{"formula": "Hf2N6YZr3", "sg": "#2", "case": "neutral vacant Zr site (site 2 of 2), 36-atom cell, from the pure elements", "xc": "r2SCAN+SOC", "remark": "doubtful: it includes the strain energy of another functional's geometry", "defect formation energy [eV]": 2.30}
{"formula": "Ga4AlN3P2", "sg": "C2", "case": "(100) surface, 11.5 Å film", "xc": "HSE", "theoretical E_g (direct) [eV]": 1.135}
{"formula": "Ca2AuGa", "sg": "Amm2", "case": "(010) surface, 4.1 Å film", "xc": "r2SCAN+SOC", "WF [eV]": 2.35}
{"formula": "GaI4Na3 (100)", "sg": "#139", "case": "9.6 Å film", "xc": "r²SCAN", "electron affinity [eV]": 2.39}